First-principles data

CeRhAsN (P4/nmm) / DFT (r2SCAN) / bulk modulus K 97 GPa
9R-BaMnO$_3$ (R$\bar{3}$m) / r2SCAN+U / bulk modulus K 118 GPa
Ag$_9$SrZn$_2$ (I4$_1$/amd) / DFT (PBEsol) / bulk modulus K 91 GPa
BiSc$_4$Se$_3$ (Pmmm) / r2SCAN+rVV10 / bulk modulus K 82 GPa
AcS (Fm$\bar{3}$m) / DFT (r2SCAN) / bulk modulus K 79 GPa
Al$_3$O$_2$Sc$_9$ (P$\bar{3}$m1) / DFT (PBEsol) / bulk modulus K 92 GPa
CuAu-type CuInTe$_2$ / r2SCAN+rVV10 / bulk modulus K 52 GPa; vs experimental value: CuInTe2 (chalcopyrite, I-42d): bulk modulus = 45.4 GPa
Sr3Ge2Se7 (P21/c) / r2SCAN+rVV10 / bulk modulus K 35 GPa